First-principles data

We ran r²SCAN shifted to the HSE06 gap + SOC on monoclinic BiGaCl$_4$ (C2/c) and found that its n(0) is 2.12, its clamped-ion dielectric permittivity ε(∞) is 4.48, its index of refraction at 589 nm is 2.27, its double refraction at long wavelengths is 0.143, its 589 nm birefringence is 0.218 and its constringence is 7.0.
When monoclinic Na$_2$In$_2$Te$_3$Se (C2) is calculated with r²SCAN+rVV10 shifted to the HSE06 gap, the n(0) is 2.42, the clamped-ion dielectric permittivity ε(∞) is 5.85, the index of refraction at 589 nm is 2.72, the double refraction at long wavelengths is 0.098, the 589 nm birefringence is 0.036 and the direct absorption edge (α = 1 μm⁻¹) is 2.27 eV.